First-principles data

Q: What does RPBE + defect scattering theory give for tungsten incorporated on the aluminum sublattice (W_Al) in Ru2Al3 (#139) (the 4e Al site) (remark: not checked against measurements)?
A: The isotropic average of the dilute-limit defect resistivity per at.% is 28.6 μΩ cm per at.%.